Within r2SCAN, with independent particles, the ruthenium tantalum oxide RuTaO4 in I41md is found to have an optical constant k of the film at 193 nm of 1.41, a refractive index n of the film at 193 nm of 2.43 and a film thickness required to reach an optical density of 3 at 193 nm of 73 nm.
Within r2SCANh, BaRe2O8·H2O in P-1 is found to have an electronic part of the relative permittivity (ε_el) of 2.74, a min ω_opt(Γ) of 20 cm⁻¹ and a highest optical phonon frequency for q → 0 including the nonanalytic term of 3701 cm⁻¹.